Simulation summary

formula; case; theory; remark; E_des of the etch product [eV]
AlF3 (amorphous); reaction AlI3* → Al vacancy + AlI3(g) at a top Al atom (originally bonded to 5 F), 1.39 nm² supercell; ωB97M-V//r2SCAN+rVV10; "not checked against measurements; a state may be metastable; one site of one small amorphous model"; 2.56
amorphous HfO2 (6.7 F nm⁻²); reaction HfCl* + 3 F* → Hf vacancy + HfF3Cl(g) at a top Hf atom (originally bonded to 5 F and 1 O), 1.19 nm² supercell; r2SCAN+rVV10; "not checked against measurements; one patch of a glass that a learned potential made; the surface is metastable, as it has a lower form"; 4.28
surface-fluorinated α-Al2O3(0001), 10.2 F nm⁻²; reaction Al(HCOO)3* → Al vacancy + Al(HCOO)3(g) at a top Al atom (originally bonded to 3 F and 3 O), 1.37 nm² cell of a rebuilt version of the surface; ωB97M-V//r2SCAN+rVV10; "not checked against measurements; the starting site has a lower form; the surface has many rebuilt forms, and lower ones may exist"; 5.68